Computed values

Compound & Space group & Functional & Onset of direct absorption at 1 per μm [eV] & Theoretical onset above band gap [eV] & Onset of direct absorption at 10 per μm [eV] & Direct absorption at 589 nm [per μm] & Efficiency of an ideal solar cell 0.5 μm thick by direct absorption [%] \\
\hline
KAgScCl₅ (potassium silver scandium chloride) & C2/c, no. 15 & r²SCAN+rVV10 shifted to the HSE06 gap & 4.37 & 0.14 & 4.71 & 0.00 & 0.0 \\
Na₂ClF & P4/nmm, no. 129 & r²SCAN shifted to the HSE06 gap & 6.50 & 0.03 & 6.98 & 0.00 & 0.0 \\